Computed values

When the (10-11) surface of TlSbTe2 (R-3m) (ending in half a plane of Sb over Te) is calculated with r2SCAN+rVV10, the surface formation energy is 0.4 J/m². We ran r2SCAN+rVV10 on the (001) face of In2BiSb (I-42d) (terminated by a half layer of In over BiSb) and found that its surface formation energy is 0.6 J/m². We ran r2SCAN+rVV10 on the (210) face of SnGeO3 (P21/c) (terminated by 2 O over Sn2Ge2) and found that its surface formation energy is 0.2 J/m². We ran DFT-r2SCAN on the (021) face of Ca3SiN3F (C2/c) (terminated by a half layer of Ca2N2 over Ca) and found that its surface formation energy is 1.1 J/m². We ran r2SCAN+rVV10 on the (110) face of CsCl-type caesium iodide (Pm-3m) (terminated by CsI over CsI) and found that its surface formation energy is 0.2 J/m². When the (110) surface of Ge2TeSe (Pmc21) (ending in Ge2TeSe over Ge2TeSe) is calculated with r2SCAN+rVV10, the surface formation energy is 0.3 J/m². We ran r2SCAN+rVV10 on the (331) face of vacancy-ordered double perovskite cesium hexachlorotellurate (terminated by 2 Cl (out of CsCl3) over CsCl (out of CsCl3) and Te) and found that its surface formation energy is 0.2 J/m². We ran DFT-r2SCAN on the (010) face of potassium hydrogen phosphoramidate (P21/c) (terminated by 3 O over PH3) and found that its surface formation energy is 0.4 J/m². We ran r2SCAN+U on the (001) face of nickel gallium oxide (Imma) (terminated by a half layer of Ga2O4 over Ga) and found that its surface formation energy is 1.6 J/m². We ran r2SCAN+rVV10 on the (10-11) surface of Mg3Sb2 (P-3m1) (ending in Mg over Sb) and found that its surface formation energy is 0.5 J/m². When the (10-1) face of Sr6Se5S (C2/m) (terminated by Sr6Se5S over Sr6Se5S) is calculated with r2SCAN+rVV10, the surface formation energy is 0.5 J/m². We ran DFT-r2SCAN on the (100) surface of TaW3 (Fm-3m) (ending in half a plane of W over TaW) and found that its surface formation energy is 4.0 J/m². When the (100) face of molybdic oxide (Pna21) (terminated by O over a half layer of O and Mo) is calculated with DFT-r2SCAN, the surface formation energy is 0.4 J/m². We ran DFT-r2SCAN on the (110) face of Ti4MoC4 (I4/m) (terminated by a half layer of Mo over TiC) and found that its surface formation energy is 2.9 J/m². We ran DFT-r2SCAN on the (0001) face of GeNb3O6 (P63/mcm) (terminated by a half layer of Ge over 3 O) and found that its surface formation energy is 0.1 J/m². When the (10-14) face of Bi2Te3-type diindium tritelluride (terminated by In over Te) is calculated with r2SCAN+rVV10, the surface formation energy is 0.5 J/m². We ran DFT-r2SCAN on the (11-20) face of delafossite copper scandium oxide (R-3m) (terminated by CuScO2 over CuScO2) and found that its surface formation energy is 1.2 J/m². When the (111) face of C9H7NaO7 (P-1) (terminated by H over H (out of HO), NaC2, O (out of HO) and O) is calculated with r2SCAN+rVV10, the surface formation energy is 0.2 J/m². When the (20-1) face of Sn4Se3S2 (C2/m) (terminated by Se over Sn) is calculated with r2SCAN+rVV10, the surface formation energy is 0.3 J/m². We ran r2SCAN+rVV10 on the (0001) face of Sr3Mg2Cu2Sb4 (P-3m1) (terminated by Mg over Sb) and found that its surface formation energy is 0.7 J/m². We ran DFT-r2SCAN on the (100) face of Ta4Fe4Si7 (I4/mmm) (terminated by 3 Si over Ta) and found that its surface formation energy is 2.1 J/m². When the (100) surface of BaCoF5 (P212121) (ending in F over F (out of CoF), Ba, Co (out of CoF) and F) is calculated with r2SCAN+U, the surface formation energy is 0.5 J/m². We ran DFT-r2SCAN on the (10-11) face of Li9Al4Sn5 (P-3m1) (terminated by a half layer of Li over Sn) and found that its surface formation energy is 0.5 J/m². We ran r2SCAN+rVV10 on the (001) face of vanadia (Pnma) (terminated by a half layer of O over O, O, V, 2 O, V, V, 2 O, V, O, O, 2 O and O) and found that its surface formation energy is 0.2 J/m².